DFT results

| crystal | symmetry | system | method | result |
|---|---|---|---|---|
| C₆H₁₄AuN₄O₁₂ | P-1, No. 2 | - | r2SCAN+D3(BJ) | E_form -0.79 eV atom⁻¹ |
| MoPd8 | I4/mmm | +1.5% biaxial strain in the (001) plane, other dimensions held | HSE06 | E_strain 8.267 meV/atom; average of the two in-plane principal stresses (tension taken as positive) 5.622 GPa |
| Al₈Ga₄AuPtY₂ | I4/mmm, No. 139 | - | SevenNet-l3i5 (machine-learned potential) | G_H 19.51 GPa; E_Hill 54.71 GPa; stiffness matrix element C11 111.9 GPa; stiffness matrix element C12 76.06 GPa; stiffness matrix element C13 83.85 GPa; stiffness matrix element C33 131.3 GPa |
| Mn₃CrZr₄ | P4/mmm, No. 123 | - | r2SCAN | electronic DOS in a window of about ±0.2 eV centered on the Fermi energy 1.137 states/eV per atom; degree of spin polarisation around E_F -47.76 %; largest on-site spin moment 3.181 μB |